Q: What does r2SCAN meta-GGA give for Mg$_{8}$CuAuO$_{10}$ (P4/m, No. 83)?
A: The electronic density of states near the Fermi level (within about 0.4 eV) is 0.285 states/eV per atom.

Task: estimate the r2SCAN+SOC result for La$_{6}$Ir$_{2}$CoAu (R3, No. 146).
Answer: electronic density of states near the Fermi level (within about 0.4 eV) 0.786 states/eV per atom

Task: estimate the DFT (PBEsol) result for Pd incorporated on the Rh sublattice in ScRh$_{2}$CoC (P4/mmm, No. 123) (substituted fraction x = 1/12).
Answer: electronic density of states near the Fermi level (within about 0.4 eV) 0.419 states/eV per atom

Q: What does r2SCAN meta-GGA give for W incorporated on the Mn sublattice (next to 7 Al and 5 Mn) in rhombohedral Mn$_{5}$Al$_{8}$ (substituted fraction x = 1/10) (remark: doubtful)?
A: The electronic density of states near the Fermi level (within about 0.4 eV) is 0.527 states/eV per atom, the near-E$_{F}$ spin polarization is -28.91 %, the total spin magnetic moment of the cell is 18.78 Bohr magnetons and the maximum site-projected spin moment is 3.419 Bohr magnetons.

Task: estimate the HISS result for Cr incorporated on the Nb sublattice (site 2 of 2) in Nb$_{2}$C (Pnma, No. 62) (substituted fraction x = 1/16).
Answer: electronic density of states near the Fermi level (within about 0.4 eV) 0.221 states/eV per atom

Q: What does DFT (PBEsol) give for a neutral Pt-on-Zn antisite (8-fold site) in Mg5PtZn4 (P4/mmm) (40-atom cell)?
A: The electronic density of states near the Fermi level (within about 0.4 eV) is 0.307 states/eV per atom.

Task: estimate the BEEF-vdW result for C substituting for B in Hf4In2BN (P-3m1) (1 in 4).
Answer: electronic density of states near the Fermi level (within about 0.4 eV) 0.364 states/eV per atom

Q: What does DFT (PBEsol) give for Hg incorporated on the Ga sublattice in RhCoZnGa (F$\bar{4}$3m, No. 216) (substituted fraction x = 1/8)?
A: The electronic density of states near the Fermi level (within about 0.4 eV) is 0.721 states/eV per atom.